Simulation summary

spessartine (Mn3Al2Si3O12) (ion: Cu, by: interstitial, directions: 1) was studied in a search for hops corrected in HSE06 (with a learned potential, which alone relaxed some or all structures), where its copper interstitial migration energy along the most favorable pathway (HSE06) equals 1.02 eV. Rh2O3(II)-type In2O3 (ion: Cu, by: interstitial, directions: 1) was studied in a search for hops corrected in HSE06 (with a learned potential, which alone relaxed some or all structures), where its copper interstitial migration energy along the most favorable pathway (HSE06) equals 0.37 eV. Mg2Sc2Sn2O9 (P-3) was studied in HSE06 (on a learned potential's structures, which DFT didn't relax again where its forces were small, with any size correction from that potential's own relaxations, and in HSE06's lattice), where its copper interstitial migration energy along the most favorable pathway (HSE06) equals 1.01 eV. MgVO2 (R-3m) was studied in HSE06 (on a learned potential's structures, which DFT didn't relax again where its forces were small, with any size correction from that potential's own relaxations, and in HSE06's lattice) (remark: here with no correction for the supercell's size), where its copper interstitial migration energy along the most favorable pathway (HSE06) equals 0.15 eV. trigonal Mg2Sc2Ti2O9 (magnesium scandium titanium oxide) (P-3c1) (ion: Cu, by: interstitial, directions: 1) was studied in HSE06 (on a learned potential's structures, which DFT didn't relax again where its forces were small, with any size correction from that potential's own relaxations, and in HSE06's lattice), where its copper interstitial migration energy along the most favorable pathway (HSE06) equals 1.23 eV. La2CoMnO6 (P21/c) (ion: Cu, by: interstitial, directions: 1) was studied in HSE06 (on a learned potential's structures, which DFT didn't relax again where its forces were small, with any size correction from that potential's own relaxations, and in HSE06's lattice), where its copper interstitial migration energy along the most favorable pathway (HSE06) equals 0.65 eV. BeThSiO5 (P21/c) (ion: Cu, by: interstitial, directions: 1) was studied in a search for hops corrected in HSE06 (with a learned potential, which alone relaxed some or all structures), where its copper interstitial migration energy along the most favorable pathway (HSE06) equals 3.32 eV. Within a search for hops corrected in HSE06 (with a learned potential, which alone relaxed some or all structures), cubic Ce3ThO8 (cerium thorium oxide) (Pm-3m) (ion: Cu, by: interstitial, directions: 1) is found to have a copper interstitial migration energy along the most favorable pathway (HSE06) of 2.52 eV. kagome-staircase Ni3V2O8 was studied in HSE06 (on a learned potential's structures, which DFT didn't relax again where its forces were small, with any size correction from that potential's own relaxations, and in HSE06's lattice), where its copper interstitial migration energy along the most favorable pathway (HSE06) equals 0.74 eV. Co2O3 (Fddd) was studied in a search for hops corrected in HSE06 (with a learned potential, which alone relaxed some or all structures), where its copper interstitial migration energy along the most favorable pathway (HSE06) equals 0.94 eV. cubic ordered Ba0.75Sr0.25O (Pm-3m) was studied in a search for hops corrected in HSE06 (with a learned potential, which alone relaxed some or all structures), where its copper interstitial migration energy along the most favorable pathway (HSE06) equals 0.7 eV. Within a search for hops corrected in HSE06 (with a learned potential, which alone relaxed some or all structures), monoclinic Mg3Co2Mn2O8 (magnesium cobalt manganese oxide) (C2/m) (ion: Cu, by: interstitial, directions: 1) is found to have a copper interstitial migration energy along the most favorable pathway (HSE06) of 3.99 eV.